3R graphite (C), free-standing 2D crystal, 2-layer-thick film by r²SCAN+rVV10 (remark: doubtful) → vacuum work function 4.32 eV [lab value: C (graphene): work function 4.5 eV (monolayer, pristine, undoped)]